compound & space group & case & method & mean lattice thermal conductivity at 300 K by the Boltzmann equation in a learned potential [W/(m K)] & lattice thermal conductivity in its best direction at 300 K by the Boltzmann equation in a learned potential [W/(m K)] & lattice thermal conductivity in its worst direction at 300 K by the Boltzmann equation in a learned potential [W/(m K)] & ratio of the best direction's lattice thermal conductivity to the worst's at 300 K by the Boltzmann equation in a learned potential & mean lattice thermal conductivity with one isotope of each element at 300 K by the Boltzmann equation in a learned potential [W/(m K)] & mean width of the phonons, as a share of their frequency, at 300 K by the Boltzmann equation in a learned potential [%] \\
\hline
CdGa6Te10 & R32 & temperature: 300 & Boltzmann equation in PET-MAD, on a structure that the potential relaxed and DFT didn't & 0.86 & 1.12 & 0.73 & 1.53 & 0.86 & 1.56 \\